Computed values

Crystal & Symmetry & Case & Functional & Result \\
\hline
ZnNiGeO4 & P4122 & temperature: 300 & Boltzmann equation in PET-OMat, on a structure that the potential relaxed and DFT didn't & average phonon broadening relative to mode frequency at 300 K from the BTE with a machine-learning force field 1.30 %; relative coherence contribution to the lattice thermal conductivity at 300 K (BTE, machine-learned potential) 3.00 %; relative contribution of four-phonon processes to the scattering of heat-carrying modes at 300 K, from the Boltzmann transport equation with a machine-learned potential 4.0 %; phonon mean free path at which the normalized cumulative κ$_L$ reaches 0.5 (BTE with an MLFF, T = 300 K) 133.1 nm \\
Sr2CdWO6 & P21/c & - & Boltzmann equation in r²SCAN & fractional contribution of intermode tunnelling to κ$_{ph}$ at T = 300 K from the phonon Boltzmann equation in r2SCAN 17.56 %; max-to-min anisotropy ratio of the phonon thermal conductivity at 300 K from r²SCAN BTE calculations 1.17; κ$_{lat}$ along the lowest-conductivity axis (T = 300 K, r²SCAN) 2.52 W/(m K); r2SCAN Boltzmann-equation mean phonon linewidth relative to frequency at 300 K 3.80 %; Tr(κ$_L$)/3 at 300 K from DFT (r2SCAN) and the Boltzmann transport equation 2.70 W/(m K) \\